First-principles data

baddeleyite-type hafnium oxide, (S(O) + S(O)) complex, charge +1, spin 1/2, on the O site with 3 Hf at a mean 2.08 Å and the O site with 3 Hf at a mean 2.08 Å, about C1 symmetry, nucleus: S with 4 Hf at 2.40 to 3.08 Å and 1 S at 2.54 Å, part of the defect, 2.54 Å from the atom with the most spin; r2SCAN on HSE06 geometries (remark: this charge is never the stable one); CQ(³³S) -17.7 MHz; local spin population from Voronoi analysis 0.289 electrons